Relaxed structures from a DFT study of interstitial B at the Si core of the Lomer edge dislocation in SiC (F-43m)

They can include metastable forms and reference structures, such as a clean host or a free molecule. Learned potentials proposed many of the starting structures, and made any amorphous part.

The defect in the dipole's cell (BC280Si280, charge -1), relaxed in r2SCAN:
561
Lattice="15.3561 -15.482 -1.5404 15.3562 15.482 1.5401 0 0 12.3218" pbc="T T T"
Si 15.297 -13.82 0
C 16.946 -12.721 0
C 13.903 -12.649 0
Si 15.736 -9.391 0.002
Si 18.808 -9.433 0.005
Si 12.729 -9.313 0.001
Si 9.724 -9.201 0.001
C 14.268 -8.259 0.001
C 17.301 -8.298 0.003
C 20.41 -8.339 0.009
C 8.184 -8.186 0
C 11.264 -8.2 0.001
Si 6.652 -5.145 -0.001
Si 9.726 -5.149 -0.001
Si 12.742 -5.069 0.001
Si 15.745 -4.995 0.003
Si 18.827 -4.951 0.003
Si 21.968 -4.888 0.002
Si 25.117 -4.891 0
C 8.19 -4.159 -0.003
C 11.205 -4.055 0
C 5.183 -4.038 -0.003
C 14.184 -3.919 0.004
C 17.229 -3.867 0.002
C 20.348 -3.797 0.002
C 26.742 -3.797 0
C 23.545 -3.7 0.001
Si 7.056 -0.979 -0.009
Si 9.379 -1.02 -0.002
Si 4.155 -0.669 0.003
Si 12.301 -0.739 0.028
Si 1.105 -0.583 0.001
Si 15.3 -0.601 0.001
Si 18.38 -0.525 0.001
Si 28.719 -0.518 0.001
Si 21.56 -0.371 0.001
Si 25.531 -0.368 0.001
C 10.672 0.268 0.053
C 15.055 -14.905 1.541
Si 14.064 -11.561 1.54
Si 17.11 -11.628 1.541
C 18.744 -10.556 1.542
C 15.653 -10.485 1.541
C 12.67 -10.369 1.541
Si 8.185 -7.172 1.54
Si 11.268 -7.178 1.541
Si 14.286 -7.192 1.541
Si 17.323 -7.19 1.543
Si 20.427 -7.197 1.545
Si 23.541 -7.216 1.541
C 6.64 -6.163 1.539
C 9.731 -6.166 1.54
C 12.777 -6.115 1.541
C 15.79 -6.085 1.543
C 18.865 -6.074 1.544
C 21.988 -6.043 1.542
Si 8.191 -3.152 1.536
Si 5.257 -2.993 1.536
Si 11.139 -3.018 1.544
Si 17.116 -2.764 1.543
Si 20.267 -2.67 1.542
Si 26.824 -2.672 1.541
Si 23.543 -2.542 1.541
C 6.777 -2.016 1.528
C 9.619 -2.045 1.541
C 3.92 -1.751 1.541
C 15.494 -1.685 1.544
C 18.58 -1.619 1.542
C 28.518 -1.614 1.541
C 21.783 -1.485 1.541
C 25.311 -1.484 1.541
Si 10.241 1.388 1.525
Si 6.2 1.452 1.535
Si 3.022 1.6 1.54
Si 13.369 1.578 1.535
Si 16.438 1.655 1.539
Si 19.447 1.757 1.54
Si 27.639 1.759 1.54
Si 22.254 2.085 1.541
Si 24.83 2.086 1.54
C 8.114 2.425 1.511
C 11.634 2.644 1.537
C 4.742 2.664 1.54
C 14.785 2.753 1.539
C 17.827 2.831 1.54
C 20.704 3.051 1.541
C 26.38 3.052 1.541
C 23.542 3.324 1.541
Si 9.741 5.922 1.534
Si 12.902 6.03 1.537
Si 15.986 6.087 1.54
Si 18.995 6.168 1.541
Si 22.001 6.281 1.541
C 8.177 7.1 1.539
C 11.291 7.111 1.535
C 14.416 7.174 1.539
C 17.456 7.223 1.54
C 20.461 7.283 1.541
Si 19 10.425 1.539
Si 12.903 10.526 1.54
Si 15.996 10.495 1.54
C 14.509 11.619 1.541
C 17.563 11.581 1.541
Si 14.074 -2.843 1.551
C 12.495 -1.797 1.561
Si 6.586 5.966 1.554
Si 15.304 -13.819 3.081
C 16.956 -12.722 3.081
C 13.907 -12.649 3.081
Si 15.741 -9.394 3.081
Si 18.819 -9.439 3.081
Si 12.731 -9.314 3.081
Si 9.724 -9.201 3.081
C 20.425 -8.352 3.081
C 14.271 -8.262 3.08
C 17.308 -8.304 3.081
C 8.184 -8.186 3.08
C 11.265 -8.201 3.08
Si 9.723 -5.15 3.08
Si 6.649 -5.146 3.079
Si 12.74 -5.072 3.082
Si 15.743 -4.995 3.084
Si 18.825 -4.95 3.082
Si 21.969 -4.888 3.081
Si 25.117 -4.891 3.081
C 8.186 -4.16 3.078
C 11.202 -4.06 3.083
C 5.18 -4.041 3.078
C 14.181 -3.921 3.087
C 17.225 -3.865 3.083
C 20.347 -3.796 3.082
C 26.743 -3.798 3.081
C 23.545 -3.7 3.081
Si 7.042 -1.018 3.077
Si 9.348 -1.037 3.078
Si 4.17 -0.669 3.08
Si 12.228 -0.696 3.083
Si 1.114 -0.582 3.081
Si 15.272 -0.594 3.081
Si 18.369 -0.523 3.081
Si 28.723 -0.518 3.081
Si 21.557 -0.371 3.081
Si 25.531 -0.369 3.081
C 5.886 0.388 3.079
C 10.504 0.365 3.086
C 2.785 0.518 3.081
C 13.598 0.504 3.08
C 16.68 0.571 3.081
C 19.77 0.672 3.081
C 27.319 0.674 3.081
C 22.725 1.069 3.081
C 24.361 1.069 3.081
Si 8.172 3.57 3.075
Si 4.889 3.768 3.081
Si 11.475 3.752 3.078
Si 14.616 3.846 3.079
Si 17.662 3.918 3.08
Si 20.609 4.102 3.081
Si 26.472 4.104 3.081
Si 23.54 4.29 3.081
C 6.579 4.785 3.081
C 9.774 4.764 3.075
C 12.975 4.915 3.078
C 16.071 4.994 3.08
C 19.056 5.113 3.081
C 22.012 5.275 3.081
C 25.069 5.275 3.081
Si 11.289 8.265 3.079
Si 14.403 8.286 3.08
Si 17.445 8.293 3.08
Si 20.459 8.306 3.08
C 9.74 9.435 3.08
C 12.858 9.398 3.079
C 15.941 9.401 3.08
C 18.955 9.376 3.079
Si 14.625 12.721 3.081
Si 17.684 12.665 3.082
C 16.255 13.811 3.082
C 15.055 -14.905 4.621
Si 14.064 -11.561 4.621
Si 17.11 -11.628 4.621
C 18.744 -10.556 4.62
C 15.653 -10.486 4.621
C 12.669 -10.369 4.621
Si 8.184 -7.173 4.621
Si 11.267 -7.179 4.62
Si 14.286 -7.194 4.62
Si 17.323 -7.191 4.619
Si 20.427 -7.197 4.617
Si 23.54 -7.216 4.62
C 6.639 -6.162 4.621
C 9.729 -6.166 4.62
C 12.777 -6.118 4.62
C 15.791 -6.088 4.62
C 18.865 -6.074 4.619
C 21.988 -6.043 4.62
Si 8.188 -3.16 4.621
Si 5.253 -2.999 4.621
Si 11.13 -3.016 4.62
Si 14.058 -2.832 4.621
Si 17.109 -2.762 4.621
Si 20.264 -2.67 4.622
Si 26.825 -2.672 4.621
Si 23.543 -2.542 4.621
C 6.774 -2.029 4.621
C 9.611 -2.044 4.62
C 3.924 -1.75 4.621
C 12.463 -1.771 4.62
C 15.481 -1.679 4.621
C 18.573 -1.617 4.621
C 28.52 -1.614 4.621
C 21.78 -1.485 4.621
C 25.311 -1.484 4.621
Si 6.223 1.442 4.621
Si 10.156 1.428 4.62
Si 3.035 1.601 4.621
Si 13.342 1.589 4.62
Si 16.427 1.658 4.621
Si 19.442 1.758 4.621
Si 27.642 1.759 4.621
Si 22.253 2.085 4.621
Si 24.83 2.086 4.621
C 8.175 2.404 4.621
C 11.606 2.649 4.62
C 4.765 2.66 4.621
C 14.772 2.754 4.62
C 17.821 2.831 4.62
C 20.702 3.051 4.621
C 26.382 3.051 4.621
C 23.542 3.324 4.621
Si 6.612 5.942 4.621
Si 9.747 5.928 4.62
Si 12.904 6.032 4.62
Si 15.986 6.086 4.62
Si 18.995 6.168 4.621
Si 22.001 6.281 4.621
C 8.184 7.099 4.621
C 11.295 7.115 4.62
C 14.417 7.174 4.62
C 17.456 7.224 4.621
C 20.461 7.284 4.621
Si 18.998 10.423 4.62
Si 12.903 10.525 4.621
Si 15.995 10.494 4.621
C 14.508 11.618 4.621
C 17.562 11.58 4.621
Si 15.297 -13.82 6.162
C 16.946 -12.721 6.161
C 13.903 -12.649 6.161
Si 15.736 -9.392 6.16
Si 18.808 -9.433 6.157
Si 12.729 -9.313 6.161
Si 9.723 -9.201 6.161
C 14.268 -8.26 6.16
C 17.301 -8.3 6.159
C 20.41 -8.34 6.153
C 8.184 -8.185 6.161
C 11.263 -8.2 6.161
Si 9.723 -5.15 6.161
Si 6.649 -5.147 6.162
Si 12.74 -5.072 6.159
Si 15.743 -4.996 6.157
Si 18.826 -4.951 6.159
Si 21.967 -4.888 6.16
Si 25.116 -4.891 6.161
C 8.186 -4.16 6.164
C 11.202 -4.06 6.158
C 5.18 -4.041 6.164
C 14.182 -3.922 6.154
C 17.226 -3.866 6.159
C 20.346 -3.797 6.161
C 26.742 -3.797 6.161
C 23.544 -3.7 6.161
Si 7.042 -1.018 6.165
Si 9.348 -1.037 6.162
Si 4.17 -0.669 6.162
Si 12.229 -0.696 6.158
Si 1.114 -0.582 6.161
Si 15.272 -0.594 6.161
Si 18.369 -0.523 6.162
Si 28.723 -0.518 6.161
Si 21.557 -0.371 6.162
Si 25.531 -0.369 6.161
C 5.886 0.388 6.163
C 10.505 0.365 6.155
C 2.785 0.518 6.161
C 13.599 0.504 6.159
C 16.68 0.571 6.161
C 19.77 0.672 6.161
C 27.319 0.674 6.161
C 22.725 1.069 6.162
C 24.361 1.069 6.161
Si 8.171 3.57 6.167
Si 4.889 3.768 6.161
Si 11.476 3.752 6.162
Si 14.616 3.846 6.161
Si 17.662 3.918 6.161
Si 20.609 4.103 6.161
Si 26.472 4.104 6.161
Si 23.54 4.29 6.161
C 6.579 4.785 6.16
C 9.774 4.763 6.165
C 12.975 4.915 6.161
C 16.071 4.994 6.16
C 19.056 5.113 6.161
C 22.012 5.275 6.161
C 25.069 5.275 6.161
Si 11.289 8.265 6.162
Si 14.403 8.286 6.161
Si 17.445 8.293 6.161
Si 20.459 8.306 6.161
C 9.74 9.435 6.161
C 12.858 9.398 6.162
C 15.94 9.4 6.161
C 18.955 9.375 6.161
Si 14.627 12.721 6.161
Si 17.685 12.666 6.161
C 16.258 13.812 6.161
C 15.045 -14.907 7.701
Si 14.055 -11.561 7.702
Si 17.088 -11.627 7.702
C 15.64 -10.482 7.701
C 18.715 -10.543 7.698
C 12.664 -10.367 7.701
Si 8.185 -7.172 7.702
Si 11.268 -7.178 7.701
Si 14.284 -7.192 7.701
Si 17.32 -7.19 7.7
Si 20.423 -7.196 7.698
Si 23.536 -7.214 7.701
C 6.64 -6.163 7.703
C 9.731 -6.165 7.702
C 12.776 -6.115 7.701
C 15.789 -6.085 7.7
C 18.863 -6.074 7.7
C 21.985 -6.042 7.701
Si 8.191 -3.153 7.706
Si 5.257 -2.993 7.706
Si 11.14 -3.019 7.697
Si 14.075 -2.844 7.691
Si 17.116 -2.765 7.7
Si 20.266 -2.671 7.701
Si 26.824 -2.671 7.701
Si 23.543 -2.542 7.701
C 6.778 -2.016 7.713
C 9.62 -2.046 7.7
C 3.92 -1.751 7.701
C 12.496 -1.798 7.679
C 15.495 -1.685 7.698
C 18.58 -1.619 7.701
C 28.518 -1.614 7.701
C 21.782 -1.485 7.701
C 25.311 -1.484 7.701
Si 10.244 1.387 7.717
Si 6.2 1.452 7.706
Si 3.022 1.6 7.703
Si 13.369 1.578 7.705
Si 16.438 1.655 7.702
Si 19.447 1.757 7.702
Si 27.639 1.759 7.701
Si 22.254 2.085 7.702
Si 24.829 2.086 7.701
C 8.113 2.426 7.73
C 11.634 2.644 7.702
C 4.742 2.664 7.702
C 14.785 2.753 7.701
C 17.827 2.831 7.701
C 20.704 3.052 7.702
C 26.38 3.052 7.701
C 23.542 3.324 7.702
Si 9.741 5.922 7.706
Si 6.586 5.965 7.689
Si 12.902 6.03 7.703
Si 15.986 6.087 7.701
Si 18.995 6.169 7.701
Si 22 6.281 7.701
C 8.177 7.099 7.702
C 11.291 7.111 7.706
C 14.416 7.174 7.701
C 17.456 7.224 7.701
C 20.461 7.284 7.702
Si 18.998 10.423 7.703
Si 12.903 10.526 7.701
Si 15.995 10.494 7.701
C 14.509 11.619 7.701
C 17.562 11.58 7.701
Si 15.278 -13.818 9.242
C 16.902 -12.72 9.242
C 13.888 -12.649 9.242
Si 15.732 -9.391 9.242
Si 18.801 -9.432 9.242
Si 12.727 -9.313 9.242
Si 9.723 -9.2 9.242
C 14.266 -8.258 9.242
C 17.296 -8.297 9.242
C 20.405 -8.339 9.242
C 8.184 -8.186 9.242
C 11.263 -8.199 9.242
Si 6.652 -5.145 9.243
Si 9.726 -5.148 9.242
Si 12.742 -5.069 9.241
Si 15.745 -4.995 9.241
Si 18.826 -4.952 9.242
Si 21.967 -4.888 9.242
Si 25.116 -4.891 9.241
C 8.19 -4.159 9.244
C 11.204 -4.055 9.241
C 5.183 -4.038 9.245
C 14.184 -3.919 9.238
C 17.229 -3.867 9.241
C 20.347 -3.797 9.242
C 26.742 -3.797 9.241
C 23.544 -3.7 9.242
Si 9.38 -1.021 9.243
Si 4.155 -0.668 9.239
Si 12.303 -0.742 9.213
Si 1.105 -0.583 9.241
Si 15.301 -0.601 9.24
Si 18.38 -0.525 9.242
Si 28.719 -0.518 9.241
Si 21.56 -0.371 9.242
Si 25.531 -0.368 9.241
C 10.677 0.263 9.186
C 5.847 0.393 9.244
C 2.764 0.515 9.242
C 13.652 0.485 9.238
C 16.704 0.566 9.24
C 19.78 0.671 9.241
C 27.315 0.673 9.241
C 22.727 1.068 9.242
C 24.361 1.069 9.242
Si 8.059 3.651 9.217
Si 11.489 3.727 9.25
Si 4.837 3.776 9.238
Si 14.627 3.843 9.243
Si 17.667 3.917 9.242
Si 20.611 4.103 9.242
Si 26.469 4.104 9.242
Si 23.54 4.29 9.242
C 6.518 4.833 9.225
C 12.975 4.912 9.243
C 16.076 4.996 9.24
C 19.058 5.114 9.241
C 22.013 5.276 9.242
C 25.067 5.276 9.241
Si 11.288 8.266 9.243
Si 14.403 8.286 9.241
Si 17.445 8.293 9.242
Si 20.459 8.306 9.242
C 9.738 9.436 9.242
C 12.858 9.399 9.242
C 15.94 9.401 9.242
C 18.955 9.376 9.243
Si 14.626 12.721 9.241
Si 17.684 12.665 9.241
C 16.255 13.811 9.241
Si 7.057 -0.978 9.251
C 9.75 4.742 9.26
C 15.045 -14.907 10.782
Si 14.055 -11.56 10.782
Si 17.088 -11.627 10.782
C 15.64 -10.481 10.783
C 18.715 -10.542 10.786
C 12.664 -10.367 10.782
Si 8.185 -7.173 10.782
Si 11.269 -7.178 10.782
Si 14.284 -7.191 10.782
Si 17.32 -7.189 10.784
Si 20.423 -7.196 10.785
Si 23.536 -7.214 10.782
C 6.64 -6.164 10.782
C 9.732 -6.166 10.782
C 12.777 -6.114 10.782
C 15.789 -6.084 10.783
C 18.864 -6.074 10.784
C 21.985 -6.042 10.783
Si 8.196 -3.149 10.782
Si 5.263 -2.985 10.782
Si 11.144 -3.012 10.782
Si 14.079 -2.843 10.782
Si 17.12 -2.766 10.782
Si 20.268 -2.671 10.783
Si 26.824 -2.671 10.782
Si 23.543 -2.542 10.782
C 6.791 -2.006 10.781
C 9.622 -2.036 10.782
C 12.501 -1.791 10.782
C 3.922 -1.749 10.782
C 15.503 -1.688 10.782
C 18.584 -1.62 10.782
C 28.517 -1.615 10.782
C 21.784 -1.485 10.782
C 25.311 -1.483 10.782
Si 10.526 1.227 10.777
Si 6.021 1.483 10.783
B 8.639 1.538 10.772
Si 2.966 1.607 10.782
Si 13.436 1.571 10.781
Si 16.46 1.654 10.781
Si 19.455 1.756 10.782
Si 27.632 1.759 10.782
Si 22.256 2.085 10.782
Si 24.828 2.086 10.782
C 7.635 2.586 10.784
C 11.75 2.617 10.781
C 4.611 2.676 10.782
C 14.83 2.751 10.78
C 17.842 2.831 10.781
C 20.709 3.053 10.782
C 26.376 3.053 10.782
C 23.542 3.325 10.782
Si 9.734 5.926 10.781
Si 6.58 5.97 10.782
Si 12.901 6.031 10.781
Si 15.986 6.087 10.781
Si 18.995 6.168 10.782
Si 22.001 6.281 10.782
C 8.172 7.102 10.782
C 11.289 7.112 10.781
C 14.416 7.174 10.781
C 17.456 7.224 10.782
C 20.461 7.283 10.782
Si 19 10.425 10.784
Si 12.903 10.526 10.782
Si 15.995 10.495 10.782
C 14.509 11.619 10.782
C 17.563 11.581 10.782
C 5.846 0.393 12.321
C 2.764 0.515 12.322
C 13.652 0.486 12.324
C 16.704 0.567 12.322
C 19.779 0.671 12.322
C 27.315 0.673 12.322
C 22.727 1.069 12.323
C 24.361 1.069 12.322
Si 8.058 3.651 12.347
Si 11.489 3.727 12.312
Si 4.837 3.776 12.326
Si 14.626 3.843 12.319
Si 17.667 3.917 12.321
Si 20.611 4.103 12.322
Si 26.469 4.104 12.322
Si 23.54 4.29 12.322
C 9.75 4.742 12.302
C 6.518 4.834 12.339
C 12.975 4.912 12.318
C 16.075 4.996 12.322
C 19.058 5.114 12.322
C 22.013 5.276 12.323
C 25.067 5.276 12.322
Si 11.288 8.267 12.32
Si 14.403 8.286 12.321
Si 17.445 8.293 12.322
Si 20.46 8.305 12.322
C 9.738 9.436 12.322
C 12.858 9.399 12.321
C 15.941 9.401 12.322
C 18.955 9.375 12.322
Si 14.625 12.721 12.322
Si 17.685 12.666 12.322
C 16.254 13.811 12.322
